tetragonal Y2Ni3AlGe4 (#115)
functional: r2SCAN
ħω_p (intraband, unscreened): 4.39 eV
minimum unscreened ħω_p over polarizations: 2.86 eV
energy of the lowest-lying plasmon: 16.56 eV
solar energy absorption of an opaque layer: 46 %
daylight transmission at 10 nm thickness: 27 %
width of the photon-energy range with hyperbolic dispersion: 0.00 eV

LaRhGa3 (Cmcm)
functional: r2SCAN
average volume per atom: 19.4 Å^3/atom

rhombohedral CuGeAsS (#160)
functional: GW (G0W0 from HSE06)
quasiparticle weight at the valence band maximum: 0.73
quasiparticle residue at the bottom of the conduction band: 0.77

trigonal CsAm(SO4)2 (#147)
functional: r2SCAN
energy separation to the next valence band of the same spin: 0.00 eV

NASICON-type Na3Sc2(PO4)3 (#9)
functional: r2SCAN
shear modulus: 47.2 GPa
tensile modulus: 120 GPa
Poisson's ratio (μ): 0.27
calculated density: 2.82 g cm⁻³
bulk modulus under hydrostatic loading: 85.7 GPa
universal elastic anisotropy index: 0.58
experiment: Na3Sc2(PO4)3 (monoclinic): density = 2.81 g/cm³

C13H9BrOS (P21)
functional: r2SCAN+rVV10
average electron effective mass: 3.00 m₀

orthorhombic Ca2Ga2O5 (#46)
functional: r2SCAN
Vzz(Ca): 2.14 ×10²¹ V/m²
asymmetry parameter of the electric field gradient at Ca: 0.82
magnitude of CQ(Ca): 2.11 MHz
highest NQR transition frequency for Ca: 0.420 MHz

C10H8Br2Cl2CuN2 (P21/c)
functional: r2SCAN+rVV10
mean Bader charge on nitrogen atoms: -1.32 e
mean Bader charge on hydrogen atoms: 0.11 e
mean Bader charge on copper atoms: 1.02 e
mean Bader charge on carbon atoms: 0.20 e
mean Bader charge on bromine atoms: -0.01 e
mean Bader charge on chlorine atoms: -0.63 e

orthorhombic Ca3Ag4Bi4 (#71)
functional: r2SCAN+rVV10
ħω_p (intraband, unscreened): 2.85 eV
minimum unscreened ħω_p over polarizations: 1.80 eV
energy of the lowest-lying plasmon: 11.05 eV
solar energy absorption of an opaque layer: 53 %
daylight transmission at 10 nm thickness: 22 %
width of the photon-energy range with hyperbolic dispersion: 0.04 eV

YMnTe3 (P21/m)
functional: r2SCAN+rVV10
average volume per atom: 28.2 Å^3/atom

monoclinic La3ZnAl3 (#12)
functional: r2SCAN
average volume per atom: 26.7 Å^3/atom

rhombohedral ZnGa12Al6 (#148)
functional: r2SCAN
plasma frequency ωp: 6.81 eV
vF,rms: 9.54 ×10⁵ m/s
interconnect figure of merit ρλ: 10.6 ×10⁻¹⁶ Ω m²
lowest plasma frequency ωp: 6.14 eV
largest principal value of ωp: 7.12 eV
resistivity–mean free path product along the best axis: 9.86 ×10⁻¹⁶ Ω m²